First-principles data

GaBAsSb (#160), +2.4% biaxial strain in the (0001) plane by r2SCAN -> energy relative to the unstrained cell 14.30 meV/atom, mean in-plane stress, positive in tension 4.433 GPa
NaCl-type LaS, -2% biaxial strain in the (001) plane by PET-OMAD-S (machine-learned potential) -> energy relative to the unstrained cell 13.05 meV/atom, mean in-plane stress, positive in tension -4.079 GPa
α-quartz SiO2, +2% biaxial strain in the (0001) plane, other dimensions held by PBEsol -> energy relative to the unstrained cell 1.615 meV/atom, mean in-plane stress, positive in tension 1.355 GPa
zinc-blende CdTe (F-43m), -1% biaxial strain in the (110) plane by Stillinger-Weber (force field) -> energy relative to the unstrained cell 1.198 meV/atom, mean in-plane stress, positive in tension -0.559 GPa
C15 ZrMo2 (#227), -1.2% biaxial strain in the (001) plane by EAM (force field) -> energy relative to the unstrained cell 5.919 meV/atom, mean in-plane stress, positive in tension -4.415 GPa
V (#229), +1% uniaxial strain along [001] by PET-OMat-S (machine-learned potential) -> energy relative to the unstrained cell 0.566 meV/atom, uniaxial stress, positive in tension 1.370 GPa
B3N2As (#119), -0.8% biaxial strain in the (001) plane by GFN1-xTB (tight binding) -> energy relative to the unstrained cell 1.910 meV/atom, mean in-plane stress, positive in tension -4.711 GPa
Mg2Si (Fm-3m), -1.6% uniaxial strain along [111] by PET-MAD-S 1.6 (machine-learned potential) -> energy relative to the unstrained cell 1.934 meV/atom, uniaxial stress, positive in tension -1.883 GPa